When an ordered monolayer of the thiol C2H6S (R-SH → RS* + H*, R = ethyl, H* on a surface anion) on bare monoclinic WO3(001) substrate (1.84 molecules per square nanometre, with 1 in the computational cell) is calculated with optB88-vdW on rev-vdW-DF2 geometries (remark: not checked against measurements; protons moved, so the layer isn't quite the equation's product), the energy change per molecule on reaction of the gas with the uncoated surface (negative if energy is released) is -1.18 eV. When an ordered monolayer of the aminosilane C22H49NSi (O-H* + R-SiMe2(NMe2) → O-SiMe2R* + HNMe2, R = octadecyl) on α-cristobalite SiO2(101) with 4.9 single silanols per nm² (2.45 molecules per nm², 2 per cell) is calculated with BEEF-vdW on rev-vdW-DF2 geometries (remark: not checked against measurements), the energy change per molecule on reaction of the gas with the uncoated surface (negative if energy is released) is -1.91 eV. When an ordered monolayer of the phosphonic acid C11H25O3P (R-PO(OH)2 → RPO3H* + ½ H2, R = undecyl) on clean Mo(110) (4.09 molecules per square nanometre, with 2 in the computational cell) is calculated with optB88-vdW on rev-vdW-DF2 geometries (remark: not checked against measurements), the energy change per molecule on reaction of the gas with the uncoated surface (negative if energy is released) is -4.03 eV. We ran r2SCAN+rVV10 on rev-vdW-DF2 geometries on an ordered monolayer of the alcohol C8H18O (R-OH → RO* + ½ H2, R = octyl) on clean W(110) (3.54 molecules per square nanometre, with 1 in the computational cell) (remark: not checked against measurements) and found that its energy change per molecule on reaction of the gas with the uncoated surface (negative if energy is released) is -2.26 eV and its bare-surface work function Φ_0 is 5.01 eV. When an ordered monolayer of the thiol C10H5F17S (R-SH → RS* + ½ H2, R = 1H,1H,2H,2H-perfluorodecyl) on clean Ru(0001) (2.65 molecules per square nanometre, with 1 in the computational cell) is calculated with BEEF-vdW on rev-vdW-DF2 geometries (remark: not checked against measurements), the energy change per molecule on reaction of the gas with the uncoated surface (negative if energy is released) is -2.65 eV and the bare-surface work function Φ_0 is 5.24 eV. When an ordered monolayer of the thiol C12H23F3S (R-SH → RS* + H*, R = 12,12,12-trifluorododecyl, H* on a surface anion) on bare Cu2O(111) (3.23 molecules per nm², 1 per cell) is calculated with rev-vdW-DF2 (remark: not checked against measurements; a non-stoichiometric surface may be more stable; includes a rearrangement of the surface), the energy change per molecule on reaction of the gas with the uncoated surface (negative if energy is released) is -2.66 eV and the reaction energy per unit area relative to the uncoated surface and gas-phase molecules (negative = favorable) is -8.6 eV/nm². We ran BEEF-vdW on rev-vdW-DF2 geometries on an ordered monolayer of the silanetriol C11H26O4Si (O-H* + R-Si(OH)3 → O-Si(OH)2R* + H2O, R = 11-hydroxyundecyl) on hydroxylated α-Al2O3(0001), with 15.3 bridging OH per nm² (3.41 molecules per nm², 2 per cell) (remark: not checked against measurements; the silanes aren't cross-linked) and found that its energy change per molecule on reaction of the gas with the uncoated surface (negative if energy is released) is -0.70 eV. When an ordered monolayer of the carboxylic acid C7HF5O2 (R-COOH → RCOO* + ½ H2, R = pentafluorophenyl) on bare Cu(111) (3.04 molecules per nm², 1 per cell) is calculated with BEEF-vdW on rev-vdW-DF2 geometries (remark: not checked against measurements), the energy change per molecule on reaction of the gas with the uncoated surface (negative if energy is released) is -0.70 eV and the bare-surface work function Φ_0 is 4.97 eV.